{"compound": "amorphous InGaZnO4", "system": "Ga atom (bonded to 5 O at 1.83 to 2.09 Å), pristine, quenched model 8", "method": "LAK on r²SCAN geometries", "remark": "such values missed their lab check; a learned potential made the glass", "⁷¹Ga C_Q [MHz]": -11.6}